Computed values

| Compound | System | Functional | Remark | C 1s binding energy (referenced to the vacuum level of the adsorbate-free surface, calibrated to one measured line) [eV] |
|---|---|---|---|---|
| OH-terminated α-cristobalite SiO$_2$(101) bearing 4.9 single Si–OH groups per square nanometer | C atom (in a molecule with no bond to the surface; bonded to 3 H and N; one of 10 alike) of intact adsorbed Ta(NMe2)5, θ = 0.61 nm⁻² | HSE06 ΔSCF on r2SCAN+rVV10 geometries | its lab check passed, but had no case like this; at best metastable, as a reacted form is lower | 290.54 |
| β-Si$_3$N$_4$(0001) termination carrying 6.0 NH$_2$ + 6.0 NH per nm² | C atom (in a molecule with no bond to the surface; bonded to 3 H and N; one of 8 alike) of intact adsorbed Hf(NMe2)4, θ = 0.67 nm⁻² | HSE06 ΔSCF on r2SCAN+rVV10 geometries | its lab check passed, but had no case like this | 290.32 |
| amorphous HfO$_2$ bearing 6.7 OH groups per square nanometer | C atom (in a molecule with no bond to the surface; bonded to H, N and C; one of 2 alike) of intact adsorbed pyrrole, θ = 0.84 nm⁻² | PBEsol ΔSCF on r2SCAN+rVV10 geometries | its lab check passed, but had no case like this; one small patch, and a learned potential made the glass | 289.87 |